## F1 H3 Mg1 Rb2 (space group Immm, orthorhombic)
HSE results
computed direct band gap: 4.74 eV
computed Eg^SOC: 4.42 eV

## Br14 Co3 K6 (space group P3, trigonal)
r2SCAN+U+rVV10 results
ΔHf: -1.2 eV atom⁻¹